First-principles data

Calculations on Cs2Hf3Se6 in P21/c (nonmagnetic calculation) with r2SCAN+rVV10 yield a cell volume per atom of 29.2 A^3/atom. With r2SCAN+rVV10, we obtain for the (110) surface plane of GaBi2Te in P4/mmm a specific surface energy of 0.35 J/m2.